{"compound": "gaseous W(CO)5(py)⁻", "system": "doublet, anion of: pentacarbonyl(pyridine)tungsten", "method": "ωB97X-D3(BJ)", "min. W-C distance (centre to ligand) [angstrom]": 1.979, "largest W–C separation between centre and ligand [angstrom]": 2.054, "interatomic distance d(W-N) [angstrom]": 2.223, "smallest C–W–C bond angle [deg]": 88, "maximum bond angle θ(C-W-C) [deg]": 177, "minimum C-W-N angle [deg]": 91}